{"compound": "Cr₂TiNbHf₂N₆", "space_group": "C2, no. 5", "method": "HSE06", "remark": "doubtful: the cell and its end members may not have kept one structure", "ΔE_mix vs. Imm2 CrTiHfN₃ and Imm2 CrNbHfN₃ [meV per atom]": -28.22}